First-principles data

hybrid DFT (HSE06) run on orthorhombic NiSi (Pmmn, No. 59), +5.4% shear strain between [010] and [100] finished: DOS within ~0.2 eV of EF = 0.191 states/eV per atom, ⟨vF⟩ = 7.985 10⁵ m/s
r²SCAN+D3(BJ) run on rhombohedral As, +1% uniaxial strain along [1-100] finished: mean lateral strain ε_lat = -0.421 %
DFT (r2SCAN) run on trigonal GaIn3PAs3 (P3m1, No. 156), -0.75% biaxial strain in the (0001) plane finished: lattice constant a = 4.164 Å, unit-cell edge length c = 13.89 Å, ρ_calc = 5.336 g/cm³, average nearest-neighbor distance = 2.537 Å, shortest P–neighbor distance in the first coordination shell = 2.553 Å, maximum distance from P to its first-shell neighbors = 2.556 Å
DFT (r2SCAN) run on tetragonal CoLaSiP (P4/nmm, No. 129) finished: E_f = -0.97 eV/atom
MACE-MPA-0 (machine-learned potential) run on Zn3PbTe4 (P-43m) (remark: without LO-TO splitting) finished: highest Γ-point phonon frequency = 137 cm^-1
vdW-DF2 run on cubic PtSbS (P213, No. 198), at 6 GPa finished: mean atomic volume = 21.9 Å3/atom
DFT-PBEsol run on cubic HfCa6S8 (Fm-3m, No. 225), -3% uniaxial strain along [111] finished: hole effective mass (harmonic mean over directions) = 0.576 mₑ, E_strained − E_unstrained = 5.139 meV per atom, applied uniaxial stress (σ > 0 for tension) = -2.237 GPa
DFT (r2SCAN) run on Mg2CdZnTe4 (Cm), -1% uniaxial strain along [001] finished: mean atomic volume = 32.7 Å3/atom